Task: estimate the hybrid DFT (HSE06) result for orthorhombic C4OSn5 (space group Immm, #71) (+1.5% biaxial strain parallel to (001)).
Answer: density of states within about 0.2 eV of the Fermi level 0.128 states/eV per atom, energy relative to the unstrained cell 6.484 meV/atom and mean in-plane stress, positive in tension 4.912 GPa

Task: estimate the hybrid DFT (HSE06) result for rhombohedral cadmium lead telluride (Cd4PbTe5) (space group R-3m, #166) (external pressure of 1.5 GPa) (remark: doubtful).
Answer: density of states within about 0.2 eV of the Fermi level 0.151 states/eV per atom

Q: What does SCAN give for tetragonal tantalum nickel silicide (TaNi2Si2) (space group I4/mmm, #139)?
A: The density of states within about 0.2 eV of the Fermi level is 0.460 states/eV per atom.

Task: estimate the HSE12s result for YPt3B2 (space group P6/mmm).
Answer: density of states within about 0.2 eV of the Fermi level 0.446 states/eV per atom

Task: estimate the BEEF-vdW result for AgCo4 (space group I4/m) (on the lattice of RhCo4).
Answer: density of states within about 0.2 eV of the Fermi level 0.914 states/eV per atom, spin polarisation near the Fermi level -69.14 % and largest spin moment on one atom 1.629 μB

Q: What does TASK give for Lu3PBi2 (space group P-3m1) (-1.5% biaxial strain in the (0001) plane)?
A: The density of states within about 0.2 eV of the Fermi level is 0.159 states/eV per atom.

Task: estimate the DFT (LDA) result for monoclinic niobium tungsten gallium carbide (NbWGaC) (space group Pm, #6).
Answer: density of states within about 0.2 eV of the Fermi level 0.460 states/eV per atom

Q: What does DFT (PBEsol) give for cubic intermetallic Ag2CuSn (space group Fm-3m, #225) (external pressure of 4 GPa)?
A: The density of states within about 0.2 eV of the Fermi level is 0.223 states/eV per atom and the mean Fermi velocity is 11.63 10⁵ m/s.